Simulation summary

PBEsol gives a single Cu adatom at a B step (with a triangular microfacet), with W in every second site of its edge, of Cu(111) (remark: the same calculation in r2SCAN+rVV10 missed its lab check on metal adatoms; the adatom is partly embedded, or the surface buckles under it; the added element's arrangement is assumed) an adsorption energy at the step's foot, from the free atom (negative if bound) of -4.077 eV.
PBEsol predicts that a single Mo adatom at a close-packed Mo(110) step with Mg occupying half of the edge sites in alternation (remark: the same calculation in r2SCAN+rVV10 missed its lab check on metal adatoms; the adatom is metastable, as it's lower once it enters or rearranges the surface; the added element's arrangement is assumed) has an adsorption energy at the step's foot, from the free atom (negative if bound) of -6.617 eV.
RPBE gives a single Ru adatom at the triangular-microfacet B-type step edge of Ru(0001), Mg-substituted at every third edge site (remark: the same calculation in r2SCAN+rVV10 missed its lab check on metal adatoms; the adatom is metastable, as it's lower once it enters or rearranges the surface; functionals disagree on its spin; the added element's arrangement is assumed) an adsorption energy at the step's foot, from the free atom (negative if bound) of -5.188 eV.
r2SCAN+rVV10 gives a single Ir adatom at an A-type step on Ir(111) with Si in every other edge site (remark: this method missed its lab check on metal adatoms; the added element's arrangement is assumed) an adsorption energy at the step's foot, from the free atom (negative if bound) of -7.099 eV.
r2SCAN+rVV10 predicts that a single Ru adatom at a B step (with a triangular microfacet) of Rh(111) (remark: this method missed its lab check on metal adatoms; the adatom is metastable, as it's lower once it enters or rearranges the surface; functionals disagree on its spin; the slab's magnetism may be an artefact) has an adsorption energy at the step's foot, from the free atom (negative if bound) of -5.629 eV.
r2SCAN+rVV10 predicts that a single Ru adatom at an A step (with a square microfacet) of fcc Co(111) (remark: this method missed its lab check on metal adatoms) has an adsorption energy at the step's foot, from the free atom (negative if bound) of -5.780 eV.